DFT-r2SCAN gives a (100) slab of Y2MgGeO6 (P21/c, #14) a surface energy σ of 1.59 J/m2.